[LDA+U] BaSrZr2O6 (P4/mmm): volume = 14.1 Å3/atom
[PET-OMat-S (machine-learned potential)] CuAu-ordered InGaSb2 (P-4m2), +2% uniaxial strain along [110], other dimensions held (remark: without LO-TO splitting): ω_max(Γ) = 185 cm^-1
[r2SCAN meta-GGA] trititanium aluminide (P63/mmc), +1.2% shear strain between [0001] and [1-100]: average nearest-neighbor distance = 2.807 Å, distance from titanium to the closest atom in its first coordination shell = 2.804 Å, d_max from Ti to its first coordination shell = 2.943 Å
[PET-OMat-S (machine-learned potential)] HfZr3C3N (R3m), +1.6% biaxial strain in the (11-20) plane: strain energy Es = 9.518 meV/atom, average in-plane stress (tensile positive) = 7.365 GPa
[MACE-MPA-0+D3(BJ) (machine-learned potential)] Ga4P2AsSb (R3m) (remark: doubtful: the cell is unstable against strain in DFT): incompressibility = 70 GPa
[PBE+D3(BJ)] CdI2-type zirconium(IV) selenide, on the lattice of SnSe2: elastic constant C33 = 39.65 GPa, elastic constant C44 = 13.59 GPa, isotropic Poisson ratio (VRH) = 0.183
[DFT-LDA] LuTaS2 (R-3m): density of states N(E) averaged over approximately EF ± 0.2 eV = 0.739 states/eV per atom, average electron speed at the Fermi level = 4.598 10⁵ m/s
[LDA (VWN)] omega-tantalum metal: average electron speed at the Fermi level = 4.594 10⁵ m/s